DFT results

compound  space group  case  theory  remark  maximum zone-center phonon frequency (no LO-TO splitting) [1/cm]
Cd3MgSeTe3  R3m  sheared by +1.2% between the [11-20] and [0001] axes  r²SCAN  without LO-TO splitting  256
Cu2KAs2  I4/mmm  -  PET-OMat-S (machine-learned potential)  without LO-TO splitting  186
WTa5  P4/mmm  -  EAM (force field)  without LO-TO splitting  154
Zn2Be3S5  R3m  -  r²SCAN  without LO-TO splitting  636
W2S  P4/nmm  -  HSE06+D3(BJ)  without LO-TO splitting  325
BeHg2ZnS4  P3m1  -  GGA-PBEsol  without LO-TO splitting  589
SnAu4La  P6/mmm  -  HSE  without LO-TO splitting  136
ZnKSb  P63/mmc  -  GGA-PBEsol  without LO-TO splitting  210
ThSiSe  I4/mmm  sheared by +3% between the [110] and [001] axes  PET-MAD-S 1.6 (machine-learned potential)  without LO-TO splitting  287
In5P4Sb  Cm  -  GGA-PBEsol  without LO-TO splitting  325
Ir7Fe  Fm-3m  -  HSE  not the ground state; without LO-TO splitting  216
GePb2Si2C4Sn  P1  +0.5% axial strain in the [001] direction  PET-MAD-S 1.6 (machine-learned potential)  without LO-TO splitting  727
OsRbCsO4  I-4  -  HSE  without LO-TO splitting  923
magnesium hexafluorotitanate (MgTiF6)  Fm-3m  -  GGA-PBEsol  without LO-TO splitting  666
Mg2SeTe  R-3m  -0.5% axial strain in the [1-100] direction  SOGGA11  without LO-TO splitting  316
CuMg3S3Se  Cm  -  GGA-PBEsol  without LO-TO splitting  362
Sn3Cu2  P-3m1  -  PET-OMAD-S (machine-learned potential)  without LO-TO splitting  160
InLaTe  P4/nmm  -  GGA-PBEsol  without LO-TO splitting  159
B2PAs  P-4m2  -  GGA-PBEsol  without LO-TO splitting  758
Ni3Ta4  P6/mmm  -  GGA-PBEsol  without LO-TO splitting  333
CuRb3I2  Immm  -  GGA-PBEsol  without LO-TO splitting  83
Rh2PdAuNi4Ge4  I4mm  +1.6% biaxial strain in the (001) plane  r²SCAN  without LO-TO splitting  300
GaAlPd2  P4/mmm  -  GGA-PBEsol  without LO-TO splitting  255
Cs4Sr4AsPBi2  I4mm  -  MACE-MPA-0+D3(BJ) (machine-learned potential)  without LO-TO splitting  184